r²SCAN predicts that a random alloy of Ca0.108Sr0.892O in Fm-3m has an energy of formation of -3.0 eV per atom.

r2SCAN+U predicts that a random solid solution of Zn0.25Fe0.75Ta2O6 in #136 has an energy of formation of -2.9 eV per atom.

r2SCAN+U gives a random solid solution of Co0.375Ni0.625O in #225 an energy of formation of -1.2 eV per atom.

r²SCAN gives a random solid solution of Cu2Zn0.25Mg0.75SiS4 in #31 an energy of formation of -0.8 eV per atom.